| crystal | symmetry | system | method | remark | log₁₀ solubility of C (C/host atomic ratio) at 100 °C | log₁₀ solubility of C (C/host atomic ratio) at 400 °C | log₁₀ solubility of C (C/host atomic ratio) at 800 °C |
|---|---|---|---|---|---|---|---|
| TiSi2 | Cmcm | interstitial C, under 1 bar each of CH4 and H2, if no compound forms | RPBE on rescaled r2SCAN geometries | not checked against measurements | -40.8 | -20.5 | -10.9 |